SrBiI [P4/nmm], wavelength: 633, thickness: 10 | PBEsol | smallest eigenvalue of the plasma frequency tensor 0.49 eV | width of the transparency window above the lowest plasmon 0.00 eV | power reflection coefficient at 633 nm 59 % | localized surface plasmon resonance quality factor −ε1/ε2 at 633 nm 0.00 | CIE L* 65 | CIELAB a* 24
KPdH4 [P4/mmm], wavelength: 633, thickness: 10 | r2SCAN+rVV10 | smallest eigenvalue of the plasma frequency tensor 1.27 eV | width of the transparency window above the lowest plasmon 2.91 eV | power reflection coefficient at 633 nm 50 % | localized surface plasmon resonance quality factor −ε1/ε2 at 633 nm 0.22 | CIE L* 70 | CIELAB a* 9
cubic Laves phase SrPd2 [Fd-3m], wavelength: 633, thickness: 10 | PBEsol | smallest eigenvalue of the plasma frequency tensor 3.10 eV | ratio of the second-largest to the largest principal plasma energy 1 | power reflection coefficient at 633 nm 63 % | localized surface plasmon resonance quality factor −ε1/ε2 at 633 nm 0.27 | CIE L* 80 | CIELAB a* 1
YCI [C2/m], wavelength: 633, thickness: 10 | PBEsol | smallest eigenvalue of the plasma frequency tensor 0.50 eV | width of the transparency window above the lowest plasmon 0.42 eV | power reflection coefficient at 633 nm 28 % | localized surface plasmon resonance quality factor −ε1/ε2 at 633 nm 0.00 | CIE L* 52 | CIELAB a* 11
ScTc3C [Pm-3m], wavelength: 633, thickness: 10 | PBEsol | smallest eigenvalue of the plasma frequency tensor 5.01 eV | ratio of the second-largest to the largest principal plasma energy 1 | power reflection coefficient at 633 nm 44 % | localized surface plasmon resonance quality factor −ε1/ε2 at 633 nm 0.00 | CIE L* 75 | CIELAB a* -2
NaIn2S3 [P-3m1] | r2SCAN+rVV10 | smallest eigenvalue of the plasma frequency tensor 1.45 eV | solar absorptivity of a planar surface 62 % | localized surface plasmon resonance quality factor −ε1/ε2 at 633 nm 0.00 | power reflection coefficient at 633 nm 14 % | light transmittance τv of a layer of thickness 10 nm under daylight illumination 72 % | variation of reflectance R with polarisation at 633 nm 32 points
SrZrWN3 [P3m1], wavelength: 633, thickness: 10 | PBEsol | smallest eigenvalue of the plasma frequency tensor 2.93 eV | power reflection coefficient at 633 nm 49 % | localized surface plasmon resonance quality factor −ε1/ε2 at 633 nm 0.00 | CIE L* 76 | CIELAB a* -9 | b* component in CIE L*a*b* color space 20
ZrSCl [Pmmn], wavelength: 633, thickness: 10 | PBEsol | smallest eigenvalue of the plasma frequency tensor 0.54 eV | width of the transparency window above the lowest plasmon 0.30 eV | power reflection coefficient at 633 nm 38 % | localized surface plasmon resonance quality factor −ε1/ε2 at 633 nm 0.00 | CIE L* 56 | CIELAB a* 24
Na2Cu2S2Br [R-3m] | r2SCAN+rVV10 | smallest eigenvalue of the plasma frequency tensor 0.33 eV | solar absorptivity of a planar surface 71 % | localized surface plasmon resonance quality factor −ε1/ε2 at 1064 nm 2.89 | power reflection coefficient at 1064 nm 59 % | light transmittance τv of a layer of thickness 10 nm under daylight illumination 89 % | variation of reflectance R with polarisation at 1064 nm 77 points
Th2SbTe5 [Amm2], wavelength: 800, thickness: 10 | PBEsol | smallest eigenvalue of the plasma frequency tensor 0.41 eV | ratio of the second-largest to the largest principal plasma energy 0.95 | power reflection coefficient at 800 nm 51 % | localized surface plasmon resonance quality factor −ε1/ε2 at 800 nm 0.00 | CIE L* 73 | CIELAB a* -2
Sr2InN [Cmcm], wavelength: 1064, thickness: 10 | PBEsol | smallest eigenvalue of the plasma frequency tensor 0.87 eV | ratio of the second-largest to the largest principal plasma energy 0.65 | power reflection coefficient at 1064 nm 53 % | localized surface plasmon resonance quality factor −ε1/ε2 at 1064 nm 0.00 | CIE L* 73 | CIELAB a* -6
Li4Mg2Pt3Ge3 [P3m1] | r²SCAN | smallest eigenvalue of the plasma frequency tensor 5.87 eV | solar absorptivity of a planar surface 30 % | localized surface plasmon resonance quality factor −ε1/ε2 at 633 nm 2.59 | power reflection coefficient at 633 nm 79 % | light transmittance τv of a layer of thickness 10 nm under daylight illumination 77 %